Calculated properties

Formula	Symmetry	Theory	Density of states within about 0.2 eV of the Fermi level [states/eV per atom]	Spin polarisation near the Fermi level [%]	Largest spin moment on one atom [μB]
SnReS4	C2/m, #12	rVV10	0.632	43.90	0.726